Computed values

crystal & symmetry & functional & result & observed \\
\hline
rock-salt CaTe & Fm$\bar{3}$m, #225 & RPBE & lattice parameter a 6.487 Å & a = 6.34 Å (rock-salt, 298 K) \\
monoclinic K$_{6}$Yb$_{3}$P$_{5}$S$_{20}$ & C2/c, #15 & BLYP & average volume per atom 31.9 A^3/atom & - \\